{"formula": "MgAg3Sn", "sg": "Cmcm", "xc": "Meep, on r2SCAN", "contrast for dense lines and spaces on the mask [%]": 94.8, "mask-induced best-focus difference between two pitches [nm]": 15.6}
{"formula": "Hf2ZnN", "sg": "Cmcm", "xc": "Meep, on r2SCAN+rVV10", "contrast for dense lines and spaces on the mask [%]": 97.3, "mask-induced best-focus difference between two pitches [nm]": 6.0}
{"formula": "Ba-Pb-Bi compound BaPb2Bi2", "sg": "R-3m", "xc": "Meep, on r2SCAN", "contrast for dense lines and spaces on the mask [%]": 95.3, "mask-induced best-focus difference between two pitches [nm]": 17.7}
{"formula": "Tb-Au-Bi compound TbAuBi2", "sg": "P4/nmm", "xc": "Meep, on r2SCAN", "contrast for dense lines and spaces on the mask [%]": 93.2, "mask-induced best-focus difference between two pitches [nm]": 11.3}
{"formula": "holmium aluminum germanide (Ho2Al2Ge3)", "sg": "C2/m", "xc": "Meep, on r2SCAN", "contrast for dense lines and spaces on the mask [%]": 91.4, "mask-induced best-focus difference between two pitches [nm]": 13.1}
{"formula": "ScMg2Zn", "sg": "I4/mmm", "xc": "Meep, on r2SCAN", "contrast for dense lines and spaces on the mask [%]": 93.6, "mask-induced best-focus difference between two pitches [nm]": 18.8}
{"formula": "Pu-Ta-Ru compound PuTa2Ru3", "sg": "P4/mmm", "xc": "Meep, on r2SCAN", "contrast for dense lines and spaces on the mask [%]": 91.4, "mask-induced best-focus difference between two pitches [nm]": 9.9}
{"formula": "MnFe2Co", "sg": "F-43m", "xc": "Meep, on r2SCAN", "contrast for dense lines and spaces on the mask [%]": 93.9, "mask-induced best-focus difference between two pitches [nm]": 15.2}